{"compound": "SrAgO₂", "space_group": "P4/mmm, tetragonal", "method": "DFT-r2SCAN", "lattice parameter a [Å]": 4.198, "c-axis length [Å]": 3.361}